First-principles data

LiY3Ga2 (P4/mmm) / r2SCAN / bulk modulus 49 GPa
HfTi5C3 (C2/m) / r2SCAN / bulk modulus 147 GPa